Relaxed structures from a DFT study of interstitial C near the interface of SiO2 on the polar faces of 4H-SiC (model 3)

They can include metastable forms and reference structures, such as a clean host or a free molecule. Learned potentials proposed many of the starting structures, and made any amorphous part.

A periodic cell (C92H8O62Si119, charge +1, net moment 1 μB), relaxed in HSE06:
281
Lattice="11.0972 0 0 -0.4268 11.089 0 -0.2774 0.1456 26.3739" pbc="T T T"
C 4.119 4.494 0.612
C 3.266 7.486 0.61
C 8.027 0.783 0.685
C 5.024 1.522 0.712
C 10.124 3.01 0.745
C 7.132 3.76 0.697
C 5.502 9.639 0.693
C 0.029 0.052 0.757
C 1.951 2.18 0.756
C 1.148 5.218 0.759
C 9.291 5.966 0.807
C 6.306 6.707 0.775
C 0.327 8.169 0.806
C 8.506 8.975 0.826
C 2.402 10.409 0.839
Si 3.708 2.747 1.247
Si 9.766 1.261 1.292
Si 6.731 2.021 1.327
Si 8.847 4.24 1.341
Si 5.845 4.979 1.32
Si 2.859 5.736 1.281
Si 5.007 7.937 1.322
Si 4.178 10.882 1.295
Si 0.721 3.493 1.353
Si -0.11 6.453 1.385
Si 8.024 7.201 1.366
Si 2.019 8.66 1.393
Si 10.223 9.443 1.421
Si 7.171 10.177 1.382
Si 1.619 0.542 1.632
C 9.724 1.27 3.21
C 6.723 2.015 3.21
C 3.717 2.757 3.171
C 0.742 3.494 3.241
C 8.85 4.232 3.229
C 5.854 4.975 3.205
C 2.881 5.725 3.187
C 8.011 7.211 3.244
C 5.004 7.936 3.211
C 7.161 10.156 3.25
C 4.162 10.882 3.206
C -0.102 6.455 3.264
C 2.034 8.663 3.273
C 10.171 9.422 3.294
C 1.609 0.538 3.42
Si 8.435 2.503 3.847
Si 5.432 3.25 3.828
Si 2.454 3.996 3.836
Si 7.572 5.47 3.849
Si 4.579 6.21 3.841
Si 6.296 0.292 3.856
Si 3.34 1.043 3.893
Si 0.306 1.788 3.916
Si 10.561 4.731 3.872
Si 1.606 6.939 3.88
Si 9.721 7.691 3.89
Si 6.718 8.427 3.86
Si 3.738 9.164 3.872
Si 8.874 10.647 3.883
Si 0.762 9.881 3.955
C 6.297 0.287 5.747
C 8.434 2.505 5.742
C 5.439 3.249 5.725
C 2.459 3.994 5.737
C 7.574 5.469 5.741
C 4.583 6.21 5.735
C 3.326 1.038 5.777
C 0.317 1.781 5.792
C 10.569 4.733 5.762
C 1.608 6.944 5.769
C 9.716 7.689 5.777
C 6.717 8.422 5.75
C 3.736 9.167 5.763
C 0.757 9.894 5.825
C 8.865 10.641 5.772
Si 1.607 0.546 6.408
Si 9.71 1.277 6.389
Si 6.721 2.015 6.354
Si 3.739 2.767 6.371
Si 0.755 3.507 6.388
Si 8.86 4.236 6.362
Si 5.862 4.977 6.353
Si 2.884 5.714 6.378
Si -0.099 6.459 6.393
Si 8.004 7.194 6.373
Si 5.011 7.929 6.376
Si 2.037 8.662 6.414
Si 10.139 9.409 6.419
Si 7.153 10.142 6.377
Si 4.168 10.887 6.387
C 6.72 2.01 8.236
C 8.869 4.24 8.243
C 5.86 4.978 8.238
C 1.602 0.545 8.301
C 9.714 1.271 8.264
C 3.732 2.765 8.251
C 0.76 3.505 8.276
C 2.88 5.717 8.268
C -0.093 6.469 8.283
C 8.01 7.197 8.257
C 5.007 7.926 8.264
C 2.032 8.667 8.302
C 10.141 9.413 8.309
C 7.155 10.133 8.264
C 4.161 10.882 8.268
Si 7.152 3.746 8.835
Si 10.986 0.05 8.934
Si 8.008 0.773 8.866
Si 5.003 1.528 8.868
Si 2.04 2.273 8.915
Si 10.144 2.994 8.874
Si 4.151 4.482 8.885
Si 1.178 5.232 8.909
Si 9.295 5.973 8.88
Si 6.305 6.704 8.869
Si 3.304 7.431 8.921
Si 0.326 8.19 8.947
Si 8.441 8.908 8.926
Si 5.444 9.649 8.886
Si 2.455 10.393 8.916
C 8.003 0.76 10.741
C 4.994 1.526 10.748
C 7.155 3.749 10.699
C 6.313 6.708 10.748
C 2.046 2.277 10.821
C 10.146 2.984 10.754
C 4.141 4.484 10.778
C 1.171 5.234 10.807
C 9.311 5.977 10.764
C 3.295 7.427 10.831
C 8.452 8.898 10.843
C 5.443 9.641 10.772
C 2.452 10.396 10.811
C 10.553 11.147 10.848
C 0.331 8.205 10.868
Si 6.72 2.013 11.275
Si 8.874 4.239 11.298
Si 5.867 4.981 11.305
Si 1.605 0.55 11.433
Si 9.666 1.287 11.432
Si 0.742 3.504 11.396
Si -0.094 6.471 11.448
Si 8.017 7.152 11.436
Si 5.02 7.911 11.388
Si 7.152 10.131 11.394
Si 4.17 10.883 11.378
Si 3.763 2.771 11.452
Si 2.867 5.697 11.463
Si 2.045 8.688 11.487
Si 10.144 9.433 11.521
C 6.716 1.993 13.085
C 8.902 4.25 13.12
C 5.847 4.991 13.127
C 1.608 0.582 13.32
C 0.721 3.508 13.276
C 5.022 7.877 13.266
C 7.137 10.105 13.277
C 4.189 10.878 13.258
C 9.614 1.303 13.369
C 3.803 2.777 13.423
C 2.855 5.676 13.422
C -0.074 6.48 13.367
C 8.019 7.104 13.369
C 2.076 8.712 13.428
C 10.15 9.46 13.499
Si 6.317 0.332 13.765
Si 0.249 1.792 13.84
Si 8.28 2.654 13.849
Si 10.524 4.742 13.838
Si 3.367 1.023 13.889
Si 5.649 3.297 13.874
Si 7.533 5.262 13.869
Si 4.615 6.139 13.863
Si 6.731 8.346 13.852
Si 3.849 9.161 13.944
Si 2.408 3.91 14.004
Si 1.629 6.985 14.014
Si 9.707 7.675 14.007
Si 8.769 10.668 14.017
Si 0.812 9.988 14.066
C 7.161 3.729 15.093
O 6.417 0.566 15.383
O 3.449 0.851 15.514
O 0.152 1.871 15.461
O 10.269 4.755 15.48
O 4.759 5.939 15.492
H 9.695 7.62 15.492
O 6.676 8.233 15.483
O 2.126 3.63 15.647
O 4.206 9.159 15.579
O 1.673 7.157 15.672
O 1.055 10.227 15.719
O 8.432 10.719 15.659
H 7.164 3.723 16.178
Si 1.128 2.625 16.492
Si 5.516 8.757 16.482
Si 7.069 11.134 16.458
Si 2.456 0.151 16.568
Si 10.533 4.78 17.045
Si 4.596 6.079 17.078
Si 1.728 6.752 17.223
O 1.777 1.422 17.334
O 6.277 9.957 17.272
O 7.814 1.248 17.485
O 0.197 3.452 17.523
O 3.051 5.898 17.521
O 0.348 6.004 17.548
O 5.111 7.562 17.503
O 5.421 4.93 17.845
O 2.807 10.529 17.789
O 9.167 5.045 17.913
O 1.712 7.885 18.409
Si 7.539 1.732 18.979
O 9.586 7.475 18.963
O 6.959 3.251 19.083
Si 5.587 4.115 19.22
Si 9.229 5.757 19.334
C 10.387 8.314 19.259
Si 2.792 10.593 19.395
O 4.368 3.126 19.54
O 6.495 0.735 19.724
O 8.952 1.672 19.779
Si 1.105 8.381 19.812
O 4.02 9.626 19.828
O 7.858 6.14 19.988
O 1.417 9.928 19.966
O 3.176 0.949 20.08
O 10.35 5.151 20.293
O 5.596 5.16 20.467
O 5.915 7.835 20.631
Si 3.859 2.224 20.782
Si 6.541 6.378 20.91
Si 4.832 8.969 21.06
O 1.322 7.616 21.203
Si 6.275 0.664 21.339
Si 9.06 1.685 21.388
O 5.051 1.645 21.714
O 2.907 3.099 21.735
O 9.496 3.163 21.836
Si 10.361 4.506 21.815
O 5.591 10.213 21.776
O 10.094 0.609 21.988
O 7.609 1.287 21.997
O 3.757 8.229 22.001
O 2.839 5.756 22.104
Si 2.48 7.314 22.344
O 0.722 4.269 22.405
O 7.006 6.235 22.439
Si 2.328 4.309 22.626
O 9.588 5.594 22.686
O 8.758 9.611 23.281
Si 8.227 5.94 23.453
Si 9.486 11.05 23.462
O 2.013 7.63 23.881
O -0.14 11.057 24.122
O 2.738 4.205 24.194
O 8.616 7.248 24.281
Si 8.047 8.724 24.438
O 8.994 0.825 24.455
O 7.863 4.82 24.519
O 6.442 8.62 24.525
O 5.32 4.211 24.615
O 7.079 2.404 24.687
O 3.957 9.113 24.701
O 5.949 11.09 24.684
O 4.055 6.424 24.767
Si 3.933 4.842 25.127
Si 3.161 7.747 25.093
Si 7.572 0.982 25.214
Si 6.77 3.865 25.227
Si 5.38 9.668 25.219
Si 0.814 0.4 25.582
O 1.36 1.968 25.728
O 8.54 9.392 25.809
O 1.732 10.551 25.804
H 4.756 1.648 25.988
H 9.879 3.18 26.022
H 0.816 5.356 26.035
H 9.048 6.126 26.093
H 6.046 6.857 26.055
H 0.051 8.328 26.084

A periodic cell (C92H8O62Si119), relaxed in HSE06:
281
Lattice="11.0972 0 0 -0.4268 11.089 0 -0.2774 0.1456 26.3739" pbc="T T T"
C 4.108 4.494 0.627
C 3.3 7.481 0.647
C 8.037 0.799 0.684
C 5.028 1.527 0.719
C 10.131 3.019 0.74
C 7.122 3.767 0.689
C 5.519 9.653 0.706
C 0.042 0.059 0.758
C 1.957 2.185 0.761
C 1.159 5.226 0.763
C 9.298 5.972 0.795
C 6.317 6.715 0.784
C 0.344 8.175 0.804
C 8.522 8.983 0.823
C 2.416 10.414 0.842
Si 9.776 1.27 1.287
Si 6.736 2.03 1.325
Si 3.712 2.75 1.257
Si 8.844 4.247 1.323
Si 5.841 4.986 1.318
Si 2.868 5.738 1.299
Si 5.029 7.948 1.339
Si 4.19 10.887 1.299
Si 0.728 3.502 1.351
Si -0.102 6.46 1.377
Si 8.035 7.209 1.36
Si 2.037 8.661 1.392
Si 10.238 9.449 1.416
Si 7.188 10.19 1.379
Si 1.628 0.545 1.632
C 9.733 1.278 3.208
C 6.729 2.022 3.21
C 3.723 2.761 3.179
C 0.749 3.5 3.24
C 8.854 4.239 3.218
C 5.857 4.981 3.205
C 2.886 5.73 3.2
C 8.021 7.218 3.242
C 5.018 7.945 3.224
C 7.174 10.165 3.25
C 4.171 10.888 3.21
C -0.096 6.461 3.259
C 2.044 8.668 3.274
C 10.182 9.428 3.292
C 1.617 0.544 3.421
Si 8.442 2.511 3.84
Si 5.438 3.256 3.827
Si 2.459 4.001 3.84
Si 7.577 5.476 3.842
Si 4.587 6.216 3.845
Si 6.305 0.298 3.854
Si 3.347 1.048 3.895
Si 0.313 1.795 3.912
Si 10.565 4.737 3.864
Si 1.611 6.945 3.88
Si 9.73 7.698 3.886
Si 6.731 8.435 3.861
Si 3.747 9.171 3.874
Si 8.885 10.654 3.879
Si 0.771 9.887 3.953
C 6.304 0.293 5.745
C 8.439 2.511 5.737
C 5.444 3.255 5.724
C 2.464 3.999 5.739
C 7.58 5.475 5.736
C 4.589 6.216 5.737
C 6.726 8.428 5.749
C 3.332 1.044 5.777
C 0.323 1.787 5.789
C 10.574 4.739 5.756
C 1.613 6.951 5.769
C 9.723 7.695 5.773
C 3.742 9.173 5.764
C 0.764 9.901 5.824
C 8.873 10.647 5.768
Si 6.726 2.021 6.35
Si 1.613 0.553 6.407
Si 9.715 1.284 6.384
Si 3.743 2.773 6.371
Si 0.759 3.514 6.386
Si 8.865 4.242 6.356
Si 5.868 4.983 6.351
Si 2.889 5.72 6.378
Si -0.094 6.464 6.39
Si 8.011 7.199 6.369
Si 5.018 7.935 6.375
Si 2.043 8.668 6.413
Si 10.146 9.415 6.415
Si 7.16 10.148 6.373
Si 4.175 10.893 6.386
C 6.722 2.016 8.23
C 3.735 2.77 8.249
C 8.873 4.246 8.236
C 5.865 4.983 8.234
C 8.016 7.201 8.25
C 1.606 0.553 8.297
C 9.718 1.278 8.257
C 0.763 3.512 8.272
C 2.884 5.722 8.265
C -0.089 6.473 8.277
C 5.012 7.931 8.26
C 2.037 8.672 8.299
C 10.147 9.418 8.302
C 7.159 10.138 8.258
C 4.165 10.889 8.264
Si 7.157 3.751 8.83
Si 10.99 0.056 8.928
Si 8.01 0.78 8.858
Si 5.005 1.534 8.868
Si 2.042 2.281 8.916
Si 10.148 3.001 8.87
Si 4.154 4.487 8.883
Si 1.181 5.237 8.909
Si 9.3 5.977 8.876
Si 6.31 6.71 8.864
Si 3.308 7.436 8.92
Si 0.33 8.194 8.943
Si 8.445 8.913 8.918
Si 5.447 9.655 8.882
Si 2.459 10.4 8.913
C 8.002 0.766 10.727
C 4.992 1.532 10.748
C 10.147 2.989 10.746
C 7.16 3.752 10.691
C 6.317 6.713 10.739
C 10.981 0.064 10.836
C 2.045 2.287 10.82
C 4.145 4.487 10.772
C 1.175 5.24 10.803
C 9.316 5.981 10.757
C 3.297 7.431 10.825
C 8.456 8.901 10.829
C 5.442 9.646 10.763
C 2.453 10.404 10.803
C 0.335 8.209 10.86
Si 6.72 2.019 11.27
Si 8.879 4.244 11.298
Si 5.873 4.984 11.296
Si 1.605 0.558 11.429
Si 9.664 1.291 11.419
Si 0.738 3.514 11.401
Si -0.09 6.476 11.45
Si 8.022 7.155 11.428
Si 5.022 7.915 11.381
Si 7.154 10.135 11.377
Si 4.169 10.888 11.379
Si 3.76 2.779 11.459
Si 2.871 5.699 11.463
Si 2.049 8.696 11.483
Si 10.149 9.437 11.511
C 6.713 1.996 13.077
C 8.905 4.255 13.118
C 5.853 4.989 13.11
C 7.139 10.108 13.249
C 1.606 0.592 13.309
C 9.607 1.304 13.341
C 0.706 3.52 13.278
C 5.026 7.88 13.253
C 4.186 10.881 13.259
C 3.795 2.787 13.433
C 2.861 5.675 13.415
C -0.069 6.488 13.362
C 8.026 7.106 13.352
C 2.08 8.722 13.415
C 10.154 9.464 13.472
Si 6.319 0.331 13.75
Si 0.237 1.797 13.824
Si 8.279 2.656 13.841
Si 4.627 6.139 13.85
Si 6.739 8.351 13.827
Si 3.361 1.029 13.896
Si 5.648 3.302 13.871
Si 10.511 4.761 13.872
Si 7.534 5.264 13.863
Si 3.854 9.159 13.948
Si 2.385 3.915 14.024
Si 1.642 6.992 14.002
Si 9.713 7.684 14
Si 8.773 10.666 13.987
Si 0.811 9.997 14.058
C 7.16 3.73 15.084
O 6.426 0.544 15.364
O 0.091 1.865 15.435
O 3.429 0.865 15.518
O 10.214 4.831 15.502
O 4.83 5.935 15.463
H 9.698 7.648 15.482
O 6.706 8.25 15.451
O 1.738 7.168 15.636
O 4.227 9.134 15.579
O 8.445 10.692 15.62
O 2.042 3.64 15.656
O 1.036 10.252 15.701
H 7.165 3.724 16.168
Si 7.089 11.103 16.428
Si 1.007 2.65 16.498
Si 5.551 8.739 16.472
Si 2.414 0.187 16.572
Si 10.501 4.871 17.09
Si 4.697 6.05 17.059
Si 1.833 6.756 17.189
O 1.705 1.455 17.314
O 6.295 9.945 17.257
O 7.846 1.219 17.429
O -0.01 3.417 17.493
O 0.584 5.847 17.505
O 3.163 5.914 17.491
O 5.221 7.527 17.486
O 5.486 4.855 17.782
O 2.766 10.586 17.795
O 9.292 5.456 17.996
O 1.757 7.919 18.308
Si 7.559 1.65 18.934
O 7.023 3.174 19.018
Si 5.71 4.103 19.193
O 10.368 7.728 19.157
Si 9.528 6.341 19.362
Si 2.536 10.585 19.395
Si 0.751 8.313 19.526
O 4.448 3.183 19.611
O 6.469 0.689 19.663
O 8.963 1.501 19.725
O 1.065 9.917 19.69
O 8.064 6.754 19.881
O 3.725 9.63 19.956
O 3.023 0.975 20.07
O 5.954 5.227 20.325
O 10.328 5.357 20.391
O 5.761 7.873 20.516
Si 6.714 6.59 20.742
Si 3.822 2.214 20.758
Si 4.7 8.966 21.059
Si 6.249 0.624 21.279
Si 9.048 1.655 21.324
C 0.934 7.818 21.388
O 9.448 3.168 21.635
O 5.003 1.572 21.663
O 2.919 3.115 21.745
O 5.538 10.187 21.733
Si 10.303 4.516 21.775
O 7.59 1.248 21.938
O 10.113 0.661 22.004
O -0.134 7.932 21.967
O 2.728 5.776 22.089
O 3.74 8.203 22.103
O 7.12 6.437 22.3
O 0.667 4.192 22.36
Si 2.431 7.334 22.457
Si 2.257 4.308 22.604
O 9.536 5.382 22.873
O 8.749 9.659 23.279
Si 8.185 6.006 23.425
Si 9.508 11.074 23.453
O 2.039 7.571 24.035
O -0.118 11.066 24.12
O 2.651 4.253 24.191
O 8.673 7.28 24.265
Si 8.09 8.746 24.432
O 9.033 0.834 24.479
O 7.546 5.035 24.516
O 6.484 8.651 24.553
O 7.209 2.472 24.672
O 5.185 3.988 24.655
O 3.999 9.09 24.743
O 5.957 11.133 24.702
O 4.13 6.379 24.805
Si 3.881 4.799 25.127
Si 7.604 1.017 25.205
Si 6.696 3.875 25.214
Si 3.235 7.709 25.151
Si 5.413 9.691 25.229
Si 0.828 0.407 25.578
O 1.371 1.977 25.734
O 8.583 9.402 25.816
O 1.749 10.566 25.809
H 4.753 1.656 25.995
H 9.892 3.183 26.016
H 0.837 5.368 26.039
H 9.05 6.145 26.079
H 6.057 6.865 26.065
H 0.071 8.332 26.081

A periodic cell (C92H8O62Si119, charge -1, net moment 1 μB), relaxed in HSE06:
281
Lattice="11.0972 0 0 -0.4268 11.089 0 -0.2774 0.1456 26.3739" pbc="T T T"
C 4.116 4.505 0.647
C 3.308 7.492 0.635
C 8.044 0.816 0.678
C 5.033 1.541 0.725
C 10.138 3.034 0.74
C 7.126 3.78 0.7
C 5.526 9.67 0.702
C 0.049 0.073 0.758
C 1.965 2.198 0.768
C 1.167 5.24 0.764
C 9.304 5.985 0.792
C 6.324 6.728 0.789
C 0.351 8.187 0.803
C 8.531 8.991 0.816
C 2.421 10.427 0.842
Si 9.782 1.284 1.28
Si 6.742 2.044 1.323
Si 3.719 2.765 1.263
Si 0.735 3.517 1.349
Si 8.848 4.26 1.32
Si 5.846 5 1.322
Si 2.877 5.754 1.296
Si 5.032 7.962 1.327
Si 4.197 10.899 1.295
Si -0.096 6.472 1.371
Si 8.04 7.221 1.356
Si 2.048 8.67 1.381
Si 10.244 9.462 1.409
Si 7.196 10.204 1.365
Si 1.633 0.557 1.63
C 9.738 1.292 3.207
C 6.734 2.034 3.212
C 3.727 2.773 3.187
C 0.754 3.514 3.242
C 8.859 4.253 3.22
C 5.863 4.995 3.213
C 2.89 5.745 3.203
C 8.026 7.231 3.242
C 5.022 7.959 3.22
C 7.18 10.177 3.243
C 4.175 10.901 3.211
C -0.091 6.474 3.259
C 2.05 8.681 3.271
C 10.188 9.441 3.29
C 1.622 0.557 3.422
Si 6.31 0.309 3.85
Si 8.446 2.524 3.838
Si 5.442 3.269 3.828
Si 2.464 4.015 3.841
Si 7.582 5.49 3.841
Si 4.59 6.232 3.844
Si 3.351 1.06 3.895
Si 0.318 1.807 3.91
Si 10.569 4.751 3.862
Si 1.616 6.959 3.878
Si 9.734 7.712 3.882
Si 6.735 8.448 3.855
Si 3.751 9.183 3.87
Si 0.776 9.899 3.95
Si 8.89 10.667 3.874
C 6.307 0.305 5.744
C 8.442 2.525 5.737
C 5.447 3.268 5.726
C 2.467 4.013 5.741
C 7.582 5.488 5.737
C 4.592 6.23 5.738
C 6.728 8.442 5.747
C 3.335 1.057 5.78
C 0.326 1.8 5.79
C 10.576 4.753 5.757
C 1.615 6.965 5.77
C 9.725 7.709 5.773
C 3.745 9.186 5.764
C 0.767 9.913 5.823
C 8.875 10.66 5.766
Si 6.728 2.034 6.349
Si 1.616 0.565 6.406
Si 9.718 1.297 6.382
Si 3.746 2.786 6.372
Si 0.762 3.527 6.386
Si 8.867 4.256 6.355
Si 5.87 4.997 6.351
Si 2.892 5.734 6.378
Si -0.091 6.478 6.388
Si 8.013 7.213 6.367
Si 5.02 7.949 6.375
Si 2.046 8.682 6.413
Si 10.148 9.428 6.412
Si 7.162 10.161 6.371
Si 4.177 10.906 6.386
C 6.722 2.029 8.23
C 8.873 4.259 8.235
C 5.864 4.997 8.235
C 8.015 7.215 8.249
C 1.608 0.565 8.298
C 9.718 1.29 8.255
C 3.736 2.784 8.251
C 0.764 3.524 8.272
C 2.885 5.736 8.267
C -0.088 6.487 8.276
C 5.012 7.945 8.261
C 2.038 8.686 8.299
C 10.147 9.431 8.3
C 7.159 10.151 8.257
C 4.166 10.903 8.266
Si 7.156 3.764 8.83
Si 10.991 0.069 8.928
Si 8.009 0.793 8.858
Si 5.004 1.547 8.872
Si 2.043 2.294 8.917
Si 10.148 3.014 8.868
Si 4.153 4.5 8.888
Si 1.182 5.251 8.909
Si 9.3 5.991 8.874
Si 6.31 6.723 8.866
Si 3.308 7.45 8.924
Si 0.332 8.209 8.943
Si 8.445 8.926 8.918
Si 5.446 9.668 8.885
Si 2.46 10.413 8.917
C 7.999 0.779 10.725
C 10.146 3.002 10.741
C 7.155 3.765 10.689
C 6.315 6.726 10.741
C 10.981 0.077 10.834
C 4.989 1.545 10.752
C 2.045 2.299 10.82
C 4.141 4.499 10.779
C 1.174 5.254 10.802
C 9.314 5.995 10.753
C 3.295 7.444 10.83
C 8.454 8.915 10.828
C 5.439 9.66 10.767
C 2.453 10.417 10.808
C 0.335 8.224 10.857
Si 6.718 2.032 11.274
Si 8.875 4.257 11.291
Si 5.869 4.997 11.301
Si 1.605 0.571 11.433
Si 9.662 1.304 11.416
Si 0.737 3.527 11.397
Si -0.09 6.492 11.447
Si 8.021 7.168 11.429
Si 5.019 7.929 11.388
Si 7.151 10.148 11.38
Si 4.168 10.903 11.392
Si 3.757 2.79 11.471
Si 2.867 5.713 11.473
Si 2.047 8.71 11.492
Si 10.147 9.45 11.51
C 6.71 2.01 13.079
C 8.898 4.267 13.105
C 5.848 5.004 13.114
C 7.135 10.122 13.249
C 1.602 0.605 13.311
C 9.602 1.315 13.332
C 0.703 3.532 13.267
C -0.07 6.504 13.35
C 8.023 7.119 13.349
C 5.022 7.893 13.258
C 4.184 10.898 13.273
C 2.854 5.69 13.425
C 2.077 8.738 13.424
C 3.789 2.796 13.451
C 10.15 9.476 13.464
Si 6.321 0.347 13.763
Si 0.231 1.81 13.818
Si 8.278 2.671 13.839
Si 6.736 8.363 13.832
Si 3.352 1.037 13.925
Si 5.647 3.316 13.879
Si 10.509 4.776 13.85
Si 7.533 5.276 13.863
Si 4.622 6.152 13.863
Si 2.373 3.928 14.036
Si 1.633 7.009 14.021
Si 9.711 7.696 13.997
Si 3.853 9.174 13.962
Si 8.772 10.677 13.984
Si 0.8 10.012 14.065
C 7.165 3.745 15.084
O 6.449 0.572 15.372
O 0.069 1.875 15.422
O 3.399 0.851 15.544
O 10.209 4.849 15.461
O 4.828 5.947 15.471
H 9.7 7.662 15.476
O 6.708 8.26 15.451
O 1.702 7.196 15.649
O 4.234 9.15 15.587
O 8.453 10.693 15.612
O 2.009 3.652 15.658
O 0.993 10.273 15.703
H 7.172 3.742 16.168
Si 7.112 11.124 16.442
Si 0.956 2.675 16.502
Si 5.56 8.752 16.483
Si 2.361 0.198 16.606
Si 10.453 4.905 17.06
Si 4.679 6.066 17.073
Si 1.791 6.784 17.217
O 1.661 1.488 17.318
O 6.307 9.962 17.253
O 7.915 1.228 17.43
O -0.1 3.43 17.459
O 0.578 5.815 17.488
O 3.142 5.959 17.481
O 5.229 7.538 17.488
O 5.443 4.856 17.791
O 9.213 5.581 17.834
O 2.652 10.576 17.843
O 1.68 7.92 18.34
Si 7.638 1.692 18.939
O 7.016 3.186 18.965
Si 5.693 4.085 19.194
O 10.32 7.709 19.215
Si 9.439 6.333 19.295
Si 2.514 10.544 19.465
O 4.449 3.135 19.602
O 6.585 0.682 19.653
O 9.04 1.633 19.721
Si 0.73 8.195 19.671
O 7.971 6.782 19.788
O 3.812 9.686 19.922
O 1.121 9.795 19.87
O 3.004 0.951 20.118
O 10.078 5.15 20.176
O 5.93 5.199 20.334
O 5.714 7.85 20.523
Si 6.682 6.58 20.723
Si 3.854 2.175 20.782
Si 4.717 8.998 21.068
Si 6.36 0.635 21.268
Si 9.164 1.815 21.331
C 0.987 7.357 21.304
O 5.071 1.53 21.633
O 9.694 3.244 21.676
Si 10.458 4.795 21.745
O 5.636 10.188 21.72
O 3.034 3.083 21.821
O 0.049 6.576 21.845
O 7.669 1.352 21.909
O 10.133 0.677 21.977
O 3.694 8.29 22.089
O 2.986 5.74 22.212
O 0.789 4.203 22.294
O 7.134 6.456 22.27
Si 2.451 7.285 22.398
Si 2.345 4.308 22.625
O 9.448 5.239 22.942
O 8.812 9.657 23.265
Si 8.166 5.999 23.417
Si 9.527 11.102 23.414
O 2.074 7.55 24.006
O -0.108 11.096 24.116
O 8.688 7.286 24.235
O 2.642 4.228 24.252
Si 8.131 8.756 24.414
O 9.035 0.811 24.474
O 7.426 5.145 24.559
O 6.523 8.704 24.552
O 7.28 2.524 24.68
O 5.164 3.922 24.698
O 4.026 9.086 24.742
O 5.944 11.181 24.71
O 4.172 6.366 24.843
Si 3.882 4.787 25.141
Si 3.253 7.697 25.116
Si 7.616 1.046 25.189
Si 6.69 3.9 25.22
Si 5.427 9.717 25.216
Si 0.835 0.425 25.569
O 1.38 1.991 25.745
O 8.629 9.387 25.815
O 1.755 10.582 25.811
H 4.755 1.676 26.002
H 9.899 3.203 26.016
H 0.848 5.379 26.04
H 9.051 6.159 26.075
H 6.067 6.869 26.069
H 0.079 8.342 26.08
